Simulation summary

Formula & Space group & Case & Method & Remark & Result \\
\hline
monoclinic zirconia & - & N incorporated on the O sublattice, on O bonded to 3 Zr at 2.09 Å on average, magnetization 0 μB per cell at charge +1 and 1 μB per cell at charge 0 & HSE & one charge is never the lowest (negative U); a lower electronic state was found; one vibration describes it poorly; such values missed their lab check & Huang–Rhys S of the final charge state +1 after a vertical transition at the geometry of charge state 0 31; ħω_eff, charge state q = +1, along the +1/0 configuration coordinate 78 meV; ħω_eff, charge state q = 0, along the +1/0 configuration coordinate 39 meV \\
monoclinic hafnium oxide & No. 14 & pair made of Lu incorporated on the Hf sublattice and Lu incorporated on the Hf sublattice, M$_{tot}$ = 0 μ_B at q = 0, M$_{tot}$ = 1 μ_B at q = -1, metastable state at q = -1 & DD-r2SCAN & one charge is never the lowest (negative U); one vibration describes it poorly; from an extrapolated curve; such values missed their lab check & Huang–Rhys S of the final charge state 0 after a vertical transition at the geometry of charge state -1 49 \\
bixbyite In2O3 & Ia-3 & Mg on In's site next to a vacancy of In, on the In site with 6 O neighbours at a mean 2.18 Å and the In site with 6 O neighbours at a mean 2.19 Å, net spin 0 μB at charge -2 and 1 μB at charge -3, in a metastable form at charge -2 & HISS & one charge is never the lowest (negative U); a lower electronic state was found; the pair isn't bound at some charges; one vibration describes it poorly; from an extrapolated curve; such values missed their lab check & Huang–Rhys S of the final charge state -3 after a vertical transition at the geometry of charge state -2 130 \\